Calculated properties

| Crystal | Case | Theory | Conduction band minimum below the vacuum level [eV] |
|---|---|---|---|
| GaS | two-dimensional (2D) nanosheet, +0.8% uniaxial strain along a shortest lattice vector | PW91 | 4.16 |